First-principles data

r2SCAN+rVV10 predicts that I-42d ZnSnAs2(110) on P4mm BaTiO3(110) has a work of separation (WoS) of 1.06 J/m^2, a shortest nearest-neighbor distance across the interface of 2.03 Å and an interfacial dipole energy of 1.38 eV.
r2SCAN+rVV10 gives the orthorhombic FeSe2(010)/cubic ZnTe(110) interface a work of separation (WoS) of 0.452 J/m^2, a shortest nearest-neighbor distance across the interface of 2.45 Å and an interfacial dipole energy of 0.305 eV.
r2SCAN+rVV10 predicts that Fm-3m PbSe(110) on Pnma GeS(001), fit 3 has a work of separation (WoS) of 0.352 J/m^2, a shortest nearest-neighbor distance across the interface of 2.46 Å and an interfacial dipole energy of -0.675 eV.
r2SCAN+rVV10 predicts that the cubic Ir(100)/cubic CdS(110) interface, fit 4 (remark: this method failed a lab check: work of separation) has a work of separation (WoS) of 2.33 J/m^2.